Task: estimate the r2SCAN result for Mo [Fd-3m, no. 227].
Answer: density 9.821 g/cm³, mean distance to the nearest neighbour 2.730 Å, lattice constant a 7.302 Å and mean distance from the Mo site to its first shell of neighbours 2.856 Å
Experiment gives Mo (bc cubic, Im-3m) a density of 10.2 g/cm³ (293 K).

Task: estimate the r2SCAN result for ZrY2O5 [Cmcm, no. 63].
Answer: density 5.156 g/cm³, mean distance to the nearest neighbour 2.169 Å, lattice constant a 15.46 Å, lattice constant b 5.313 Å, lattice constant c 5.473 Å and mean distance from the Y site to its 6 nearest neighbours 2.254 Å

Q: What does r2SCAN give for Ag2HgSbTe4 [I-42m]?
A: The density is 6.257 g/cm³, the mean distance to the nearest neighbour is 2.803 Å, the lattice constant a is 6.569 Å, the lattice constant c is 12.89 Å and the mean distance from the Hg site to its 4 nearest neighbours is 2.863 Å.

Task: estimate the HSE06 result for Ba2YAgO4 [P4/mmm].
Answer: density 5.528 g/cm³, mean distance to the nearest neighbour 2.275 Å, lattice constant a 4.325 Å, lattice constant c 8.597 Å and mean distance from the Y site to its 6 nearest neighbours 2.206 Å

Q: What does r2SCAN give for GaAuSrBa [R3m, no. 160]?
A: The density is 5.318 g/cm³, the mean distance to the nearest neighbour is 3.009 Å, the lattice constant a is 4.634 Å, the lattice constant c is 24.77 Å and the mean distance from the Au site to its 3 nearest neighbours is 2.675 Å.

Q: What does HSE06 give for ZnCdNa2F6 [Fm-3m, no. 225]?
A: The density is 3.814 g/cm³, the mean distance to the nearest neighbour is 2.216 Å, the lattice constant a is 8.379 Å and the mean distance from the Na site to its 12 nearest neighbours is 2.964 Å.

Task: estimate the r2SCAN result for Al2Ti6C [P-62m, no. 189].
Answer: density 4.336 g/cm³, mean distance to the nearest neighbour 2.500 Å, lattice constant a 7.038 Å, lattice constant c 3.153 Å and mean distance from the Al site to its 9 nearest neighbours 2.716 Å

Task: estimate the r2SCAN result for CuVAs [P4/nmm, no. 129].
Answer: density 7.394 g/cm³, mean distance to the nearest neighbour 2.494 Å, lattice constant a 3.707 Å, lattice constant c 6.189 Å and mean distance from the Cu site to its 9 nearest neighbours 2.639 Å